First-principles data

r2SCAN meta-GGA gives TiPtCuAl3 [Amm2] a density of states within about 0.2 eV of the Fermi level of 0.426 states/eV per atom.
LDA (VWN) gives Cd2EuAs2 [P-3m1] a theoretical band gap of 0.00 eV.